NiPt in P2, No. 3, +1.6% uniaxial strain parallel to [001] | PBE | longest distance from Ni to its first shell of neighbours 2.754 Å | mean transverse strain -0.474 %
PtPdNi2Ge4 in Pm, No. 6, +2% (001) biaxial strain | PBEsol | longest distance from Ni to its first shell of neighbours 2.546 Å | strain normal to the (001) plane -2.160 %
NiCu3 in Cmmm, No. 65, pressure: 3 GPa | r²SCAN | longest distance from Ni to its first shell of neighbours 2.867 Å | change in volume -1.620 %
NiCu2Al in P2/m, +0.5% biaxial strain in the (001) plane | PBE | longest distance from Ni to its first shell of neighbours 2.743 Å
Pt2Ni2Ga3Al3 in Pm, No. 6, -1.5% (001) biaxial strain | PBE | longest distance from Ni to its first shell of neighbours 2.898 Å | strain normal to the (001) plane 1.328 %
PdNi3Si4 in Pm, +0.5% uniaxial strain along [100] | PBE | longest distance from Ni to its first shell of neighbours 2.784 Å | mean transverse strain -0.155 %
Ni8GeSi7 in Pm, No. 6, -1.5% (100) biaxial strain | r²SCAN | longest distance from Ni to its first shell of neighbours 2.809 Å | strain normal to the (100) plane 1.354 %
orthorhombic TaNi3 | PBEsol | longest distance from Ni to its first shell of neighbours 2.668 Å